Simulation summary

We ran r2SCAN+rVV10 on BuOH adsorbed on amorphous SiO2 with 4.1 Si-CH3 per nm² (coverage 0.69 per nm², intact) (remark: one small patch, and a learned potential made the glass) and found that its nearest nonbonded approach of adsorbate O to surface H is 2.38 Å.
When Si(OEt)4 adsorbed on Ge(100)-(2×1), with one H on each dimer atom (adsorbed as the whole molecule, 0.78 per square nanometre) is calculated with r2SCAN+rVV10, the nearest nonbonded approach of adsorbate O to surface H is 2.41 Å.
We ran r2SCAN+rVV10 on Ru(acac)3 adsorbed on amorphous Si3N4 with 4.3 NH2 and 4.3 NH per nm² (adsorbed as the whole molecule, 0.43 per square nanometre) (remark: one small patch, and a learned potential made the glass; the surface is metastable, as it has a lower form) and found that its nearest nonbonded approach of adsorbate O to surface H is 2.33 Å, its largest Ru-O bond length change upon adsorption is 0.035 Å, its largest C-O bond length change upon adsorption is 0.017 Å and its largest change in C–C bond distance upon adsorption is -0.012 Å.
When hexafluoroacetylacetone (enol) adsorbed on 4H-SiC(0001), with one OH on each top Si atom (adsorbed as the whole molecule, 1.02 per square nanometre) is calculated with r2SCAN+rVV10 (remark: an idealized termination), the nearest nonbonded approach of adsorbate O to surface H is 2.31 Å.
When tricarbonyl(1,3-cyclohexadiene)ruthenium adsorbed on TiN(111), with a full layer of NH in the places of the next N (adsorbed as the whole molecule, 1.08 per square nanometre) is calculated with r2SCAN+rVV10 (remark: an idealized termination), the nearest nonbonded approach of adsorbate O to surface H is 2.32 Å.
When Mo(CO)6 at the CH3-terminated Si(111) surface, one CH3 per topmost Si (adsorbed as the whole molecule, 0.87 per square nanometre) is calculated with r2SCAN+rVV10, the nearest nonbonded approach of adsorbate O to surface H is 2.74 Å.
We ran r2SCAN+rVV10 on O2/rutile SnO2(110), hydroxylated (terminal OH: 4.7 nm⁻², bridging OH: 4.7 nm⁻²) (adsorbed as the whole molecule, 0.78 per square nanometre) and found that its nearest nonbonded approach of adsorbate O to surface H is 2.52 Å and its largest change in O–O bond distance upon adsorption is 0.000 Å.
We ran r2SCAN+rVV10 on (3-aminopropyl)triethoxysilane adsorbed on Si0.5Ge0.5(100)-(2×1), with one H on each dimer atom (adsorbed as the whole molecule, 0.41 per square nanometre) (remark: one random arrangement of the alloy) and found that its nearest nonbonded approach of adsorbate O to surface H is 2.41 Å.